First-principles data

| Compound | Case | Functional | Remark | Result |
|---|---|---|---|---|
| gas-phase HfHCl3 fragmenting into HfHCl2 and atomic chlorine | - | r2SCAN-D4//ωB97X-D3(BJ) | not checked against measurements | bond dissociation energy D_0 5.42 eV |
| gas-phase reaction Cu(hfac)(N2) → Cu(hfac) + N2 | hfac: hexafluoroacetylacetonato | a collision-limit estimate on r2SCAN-D4//PBE0-D3(BJ) | not checked against measurements | upper-limit estimate of log10(k∞ / s⁻¹) at T = 200 °C 4.1; upper-limit estimate of log10(k∞ / s⁻¹) at T = 300 °C 6.3; upper-limit estimate of log10(k∞ / s⁻¹) at T = 400 °C 7.9 |